Simulation summary

Crystal, Space group, System, Method, Remark, Result
W atom dissolved interstitially in amorphous Si₃N₄, -, averaged over the lowest-energy site in each cell, DD-PBE0 on r2SCAN geometries, not checked against measurements; a learned potential made the glass; the guest binds to a flaw of the glass in some cells, (4+/3+) transition level above the valence band 1.18 eV; (3+/2+) triple donor level above the valence band 1.36 eV; (2+/0) transition level above the valence band 2.25 eV
"silicon (001) (clean, 2x1 reconstruction)", -, "gain peak (mostly the As-H stretch of AsH2 bonded to Si) in the infrared difference spectrum (after less before, reacting groups only, field normal to the surface, 20 cm-1 line width) of the step AsH3(g) → AsH2* + H* (at the two atoms of one dimer (bare Si and bare Sn)), in-plane cell area of 2.4 nm²", r2SCAN+rVV10, the product may have lower forms, harmonic vibrational frequency 2148 cm^-1
Cu-decorated Σ5 (310)[001] symmetric tilt grain boundary in bcc W, -, "substitutional (W replaced), solute loading 3.15 atoms per nm²", PBEsol + Landauer transport, the same calculation in r2SCAN missed its lab check on pure metals' clean boundaries; may not be converged, ΔγGB (specific resistance change from the clean GB) 0.3 fΩ m²; area-specific resistance 1.32 fΩ m²; R̄ 55.8 %; Landauer conductance per unit area 0.4211 ×10¹⁵ S/m²
dissociation of adsorbed HCOOH into adsorbed HCOO and H on the Ir(111) surface precovered with 1.9 MeCp ligands per nm², -, in-plane cell area 1.61 nm², rev-vdW-DF2, -, oxygen-hydrogen distance in the activated complex (bond being broken) 1.33 angstrom; magnitude of the TS imaginary frequency with the slab atoms held fixed 688 cm^-1; Bader charge on the adsorbate in the transition state (net) -0.27 e; zero-point energy correction to the forward activation energy -0.15 eV
a-InGaZnO (In:Ga:Zn = 3:1:1), -, "O atom (bonded to 3 In and 1 Zn; 3.60 Å from the defect) at interstitial H (charge -1; as H on metal; nearest metals In at 1.9 Å, In at 2.2 Å, Ga at 2.8 Å, Zn at 2.9 Å and In at 2.9 Å)", r2SCAN, "not checked against measurements; a learned potential made the glass; usually not the lowest form at this charge; without the cell's charged background, about 0.2 eV higher per unit of positive charge; with the core hole its sign may differ", initial-state ΔBE(O 1s) vs. the O mean in the defect-free film -0.58 eV; initial-state O 1s core-level shift (CLS) from the same atom's binding energy in the pristine structure -0.25 eV
V₃Si, "Pm3̄n, no. 223", "randomly distributed V vacancies, 6.2 per 100 lattice sites, i.e. 8% of the V sublattice, ferromagnetic initialization, static lattice, directionally averaged", LDA + Kubo-Greenwood on PBEsol geometries, -, ρ0↑ (↑ = spin parallel to the starting moments) 210 μΩ-cm; spin-down residual resistivity (spin antiparallel to the initial moments) 210 μΩ-cm
4H-SiC, "P6₃mc, no. 186", "gallium-silicon pair (Ga_{Si}–Si_{C}), 4H polytype, charge 0, spin 1/2, on the hexagonal site of Si and the quasi-cubic site of C, about Cs symmetry, nucleus: Ga with 3 C at 1.95 to 1.96 Å and 1 Si at 2.29 Å, part of the defect, 2.29 Å from the atom with the most spin", DD-PBE0 on HSE06 geometries, the isotropic part lacks core polarization, ⁶⁹Ga isotropic hyperfine coupling -56.0 MHz; dipolar hyperfine coupling T(⁶⁹Ga) (A∥ = A_iso + 2T) 72.1 MHz
alpha-quartz SiO₂, -, "zirconium-oxygen pair (Zr_{Si}–Oᵢ), charge -1, spin 1/2, about C1 symmetry, nucleus: Zr with 5 O at 1.95 to 2.06 Å, part of the defect, 2.06 Å from the atom with the most spin", DD-PBE0 on HSE06 geometries, the isotropic part is numerically unsure by about 3 MHz; the isotropic part lacks core polarization, ⁹¹Zr isotropic hyperfine coupling constant 25.9 MHz
hydroxylated (1̄11) surface of monoclinic ZrO₂ with 4.5 bridging OH groups per nm², -, "O atom (bonded to C; accepting an H bond from O) of intact adsorbed CoCp(CO)2, surface concentration Γ = 0.75 nm⁻²", HSE06 ΔSCF on r2SCAN+rVV10 geometries, "its lab check passed, but had no case like this", "O 1s binding energy (referenced to the vacuum level of the adsorbate-free surface, calibrated to one measured line) 538.67 eV; O 1s binding energy shift relative to the substrate peak 4.04 eV"
B1 TaC, -, "migration of the N_{C}–V_{C} pair, path: the lowest for long-range travel", PBEsol, a rival form or path lies close; not checked against measurements, "lowest principal value of the elastic dipole difference, saddle point minus orientation-averaged ground state (positive = expansive) 3.8 eV; ΔP2 (ΔP1 ≤ ΔP2 ≤ ΔP3), principal values of the saddle-point elastic dipole minus the orientation-averaged ground-state dipole, positive = expansive 10.5 eV; maximum eigenvalue of the elastic dipole difference P_saddle − ⟨Pgs⟩, with ⟨ ⟩ the average over orientations (positive = expansive) 23.8 eV"
the aqueous cleavage of the Ge-H bond of GeH3-H by NH2O⁻, -, "3 further explicit waters, etchant at 1 mol/L, direct path with no adduct", ωB97M-V/C-PCM//B3LYP-D4, this method missed its lab check, "complexation free energy at 25 °C (reactant complex minus separated reactants) 30.1 kJ/mol; ΔG of the intermediate vs. separated reactants (bond broken, new group bound to the center, 25 °C) 119.8 kJ/mol; ΔG(separated reactants → TS2) at 25 °C (H transfer) 117.4 kJ/mol; relative free energy of the product complex (PC) at 25 °C, with the sum of the isolated reactants set to zero 12.4 kJ/mol"
ferroelectric orthorhombic HfO₂, -, "lanthanum-tantalum pair (La_{Hf}–Ta_{Hf}), charge +1, spin 1/2, about C1 symmetry, nucleus: O with 3 Hf at 2.03 to 2.15 Å, 4.54 Å from the atom with the most spin", DD-PBE0 on HSE06 geometries, "a lower, rearranged state exists; the electron may be partly the host's own", isotropic hyperfine interaction with the oxygen-17 nucleus -2.90 MHz; anisotropic ¹⁷O hyperfine coupling constant b (A∥ = a + 2b) -3.82 MHz; ¹⁷O nuclear quadrupole coupling e²Qq/h 1.49 MHz; spin density integrated over the atom's Voronoi cell 0.021 electrons